- AcLaTl2Te3Se (C2/m, no. 12), biaxial ε∥ = -0.5%, (001) plane: PBEsol volume 36 Å³ per atom
- LaAu5 (P6/mmm, no. 191), constrained to the PuAu5 lattice: r2SCAN density of states within about 0.2 eV of the Fermi level 0.485 states/eV per atom, shear modulus (Hill average) 29.78 GPa, Young's modulus (Hill average) 82.99 GPa, elastic constant C11 173.4 GPa, elastic constant C12 107.5 GPa, elastic constant C13 103.9 GPa
- Ta2Zn (Fmmm), +1% uniaxial strain along [010]: WC reflectance at 589 nm 54.16 %, refractive index at 589 nm 3.046, extinction coefficient at 589 nm 3.195, refractive index at 193 nm 1.378, extinction coefficient at 193 nm 2.545
- CaTi2O4 (Cmcm, no. 63), +3% shear, axes [100] and [001]: r2SCAN mean distance to the nearest neighbour 2.046 Å, shortest distance from O to its first shell of neighbours 1.966 Å, longest distance from O to its first shell of neighbours 2.415 Å
- P3Cl14Br (I4/m, no. 87): HSE06 calculated band gap 2.8 eV
- Au2ZnIn3 (Pn-3m, no. 224): HSE06 formation energy -0.2 eV per atom
- C16H16N2S4 (P-1), at 4 GPa: HSE06+D3 longest distance from S to its first shell of neighbours 1.775 Å, change in volume -18.42 %
- Ti2V4Pd3 (Fmm2, no. 42), +1.5% shear, axes [010] and [001]: r2SCAN density of states within about 0.2 eV of the Fermi level 1.270 states/eV per atom, energy relative to the unstrained cell 0.828 meV/atom, shear stress 1.204 GPa